{"formula": "Ba2ScWO6", "sg": "R-3m", "xc": "a test of r²SCAN+U's magnetic order (no splitting calculated)", "average altermagnetic splitting ⟨ΔE⟩ from HSE06 [eV]": 0.000}